SevenNet-l3i5 (machine-learned potential) predicts that BBaCu$_{2}$P in I4mm has a mean atomic volume of 18 Å3/atom. DFT (r2SCAN) gives NbPd$_{2}$ in C2/m a mean atomic volume of 16 Å3/atom. r2SCAN+SOC gives B$_{4}$Ta$_{2}$V in Immm a mean atomic volume of 10 Å3/atom. DFT (LDA) predicts that K2InBiI4Br2 in P1 has a mean atomic volume of 40 Å3/atom. r2SCAN+SOC predicts that Ag$_{3}$Al$_{4}$Au in P4/mmm has a mean atomic volume of 16 Å3/atom. SevenNet-l3i5 (machine-learned potential) gives GaIrSrTi in F$\bar{4}$3m a mean atomic volume of 18 Å3/atom. DFT (r2SCAN) gives PdTeO4 in C2/c a mean atomic volume of 16 Å3/atom. DFT-PBEsol gives Al$_{2}$In$_{2}$N$_{3}$Sb in Pm (biaxial ε$_{∥}$ = -1.5%, (100) plane) a mean atomic volume of 16 Å3/atom. DFT (LDA) predicts that BaCu$_{2}$Si in R$\bar{3}$m has a mean atomic volume of 20 Å3/atom. PET-OMAD-S (machine-learned potential) gives Ta2Nb2CN in Pm a mean atomic volume of 13 Å3/atom. rigid-ion Morse (force field) gives MgZnO2 in Pmn21 a mean atomic volume of 12 Å3/atom. DFT-PBEsol gives CdHgSe$_{2}$TeZn in Cm a mean atomic volume of 28 Å3/atom.